Calculations on Al3FeLu2 (R-3m, rhombohedral) with PBE yield a volume of 18.4 Å³ per atom.

Calculations on CuS (P42/mmc) (+3% uniaxial strain along [110], other dimensions held) with r²SCAN yield a mean distance to the nearest neighbour of 2.306 Å, a shortest distance from S to its first shell of neighbours of 2.306 Å and a longest distance from S to its first shell of neighbours of 2.306 Å.

Calculations on SnSeTe (P3m1) (at 2 GPa) with PBE+D3(BJ) yield a density of states at the Fermi level of 0.488 states/eV per atom and a mean Fermi velocity of 6.967 10⁵ m/s.

Calculations on FeMnNiPt (P3m1, trigonal) with r²SCAN yield a density of states within about 0.2 eV of the Fermi level of 0.479 states/eV per atom, a mean Fermi velocity of 4.914 10⁵ m/s, a spin polarisation near the Fermi level of -31.78 % and a largest spin moment on one atom of 3.343 μB.